formula  symmetry  method  result
orthorhombic Rh2GeAs  #26  r2SCAN+rVV10  G 87 GPa; Young's modulus 227 GPa
tetragonal Y5AuTe4  #87  HSE06  atomic volume 28.7 Å3/atom